DFT results

Formula & Symmetry & Case & Method & Remark & Result \\
\hline
adsorbed PCH$_{3}$ → adsorbed CH$_{3}$ + adsorbed P on η2-CuAl(001) with Al/Cu termination, lattice axes labelled so that b < c < a & - & - & harmonic transition-state theory on r2SCAN+rVV10//rev-vdW-DF2 & the same calculation in rev-vdW-DF2 missed its lab check on barriers & log10 of the forward rate constant in s⁻¹ (200 °C) 1.3; log10 of the forward rate constant in s⁻¹ (300 °C) 3.4; log10 of the forward rate constant in s⁻¹ (400 °C) 4.8; log10 of the backward rate constant in s⁻¹ (300 °C, per site at unit coverages) -2.9 \\
monoclinic ZrO$_{2}$ & - & fluorine substituting for oxygen next to calcium substituting for zirconium, charge 0, spin 1/2, on the O site with 3 Zr at a mean 2.09 Å, about C1 symmetry, nucleus: Zr with 7 O at 1.99 to 2.35 Å, 2.14 Å from the atom with the most spin & HSE06 & this charge is never the stable one; the isotropic part is numerically unsure by about 3 MHz; the isotropic part lacks core polarization & isotropic ⁹¹Zr hyperfine coupling a 14.1 MHz \\
SiO$_{2}$-on-silicon system with (111) substrate orientation & - & interstitial H (charge 0; spin moment 1 μB; 2.0 Å into the amorphous SiO2 from the interface; nearest its centre are H at 0.0 Å, H at 0.7 Å and O at 2.6 Å) in a stack & PBEsol on HSE06 geometries & atoms' shifts narrowly missed their lab check; one small model of the interface; a bond of the stack has broken & initial-state O 1s binding-energy shift caused by the defect (one atom 3.3 Å from the defect's centre) 0.03 eV; initial-state Si 2p binding-energy shift caused by the defect (one atom 3.4 Å from the defect's centre) 0.01 eV; initial-state O 1s binding-energy shift caused by the defect (one atom 3.6 Å from the defect's centre) 0.01 eV; initial-state Si 2p binding-energy shift caused by the defect (mean over 2 atoms 3.6 Å from the defect's centre) 0.03 eV; initial-state Si 2p binding-energy shift caused by the defect (mean over 2 atoms 3.7 Å from the defect's centre) 0.01 eV; initial-state O 1s binding-energy shift caused by the defect (one atom 3.7 Å from the defect's centre) 0.01 eV \\
Mg on Ga's site with added H near the interface of Si3N4 on the polar faces of GaN & - & distance from interface 1 0.9 Å, within GaN, (0001) Ga-face in contact with Si$_{3}$N$_{4}$ & HSE06 & one site in one model; its depth differs with its charge; not checked against measurements & passivation reaction energy (negative if exothermic) exchanging atoms with H2 molecules (Fermi level at mid-gap of GaN) -1.84 eV \\
Ge on the Al site at the (101)[010] symmetric tilt grain boundary in θ-CuAl$_{2}$ & - & Al substitutional site, 2.4 Å off the boundary plane, 1 solute/0.92 nm² & r2SCAN & not checked against measurements; a lower structure of the clean boundary exists & segregation energy from a substitutional site in bulk CuAl2 (negative if bound) -0.04 eV \\
interstitially incorporated Sb in amorphous Ru$_{46}$W$_{28}$N$_{26}$ & - & geometry-optimized from the largest cavities, site average & RPBE on r2SCAN geometries & the same calculation in r2SCAN missed its lab check; a learned potential made the glass; an estimate, as the glass settled further at some sites; single hops understate the barrier to diffusion & solution energy at the easiest hop's saddle (against bulk Sb) 2.46 eV \\
β-Si$_{3}$N$_{4}$(0001) surface with 6.0 OH and 6.0 NH groups per nm² & - & C atom (in C12H33N4Zr; bonded to 2 H, N and C; C-N 1.49 Å, C-C 1.51 Å) of reacted Zr(NEtMe)4 (turned into C12H33N4Zr (with H from the slab, on O)), adsorbate coverage of 0.67 per nm² & PBEsol ΔSCF on r2SCAN+rVV10 geometries & its lab check passed, but had no case like this; the surface is metastable, as it has a lower form; other products may be lower & core-level C 1s binding energy (from the vacuum level of the adsorbate-free surface, calibrated to one measured line) 291.47 eV \\
β-Ga2O3 & C2/m & S on O's site, charge +2, at a 3-fold site of O, C1 symmetry & PBEsol at r2SCAN's lattice & - & bond length S-O (at the defect) 1.695 Å \\
adlayer of NH$_{3}$ on the Al-terminated (100) surface of NiAl & - & simulation cell of 1.0 nm² in the surface plane & r2SCAN+rVV10//rev-vdW-DF2 & not checked against measurements & mean adsorption energy per adsorbate (negative if bound) (1.0 per nm²) -1.43 eV; mean adsorption energy per adsorbate (negative if bound) (2.0 per nm²) -1.41 eV; mean adsorption energy per adsorbate (negative if bound) (3.0 per nm²) -1.38 eV; mean adsorption energy per adsorbate (negative if bound) (4.0 per nm²) -1.30 eV; mean adsorption energy per adsorbate (negative if bound) (5.0 per nm²) -1.16 eV; mean adsorption energy per adsorbate (negative if bound) (6.0 per nm²) -1.09 eV \\
HfZrO4 & Pc & Sc on Hf's site next to Y on Hf's site, polar orthorhombic phase, Hf and Zr in alternate (001) planes, charge -1, spin 1/2, about C1 symmetry & r2SCAN on HSE06 geometries & this charge is never the stable one & net spin on all the Hf atoms -0.01 electrons; net spin on all the O atoms 1.03 electrons; net spin on all the Sc atoms -0.02 electrons; net spin on all the Y atoms 0.00 electrons; net spin on all the Zr atoms -0.02 electrons \\
Ta(CH$_{3}$)$_{3}$Cl$_{2}$ + SiH$_{3}$N(CH$_{3}$)$_{2}$ → Ta(N(CH$_{3}$)$_{2}$)(CH$_{3}$)$_{2}$Cl$_{2}$ + SiH$_{3}$CH$_{3}$ (ligand exchange, gas phase) & - & - & ωB97M-V//ωB97X-D3(BJ) & not checked against measurements & reaction enthalpy at 298 K -73.5 kJ/mol; Gibbs energy of reaction at 100 °C and 1 bar -68.4 kJ/mol; Gibbs energy of reaction at 200 °C and 1 bar -66.9 kJ/mol; Gibbs energy of reaction at 300 °C and 1 bar -65.3 kJ/mol; Gibbs energy of reaction at 400 °C and 1 bar -63.6 kJ/mol \\
bare Ta(110) surface & - & ordered monolayer of the thiol C12H10S (R-SH → RS* + ½ H2, R = biphenyl-4-yl), 5.21 molecules/nm², 2 per cell & rev-vdW-DF2 & this kind of calculation missed its lab check; such tilts were far too large & mean tilt of the tails from the surface normal 12 degrees \\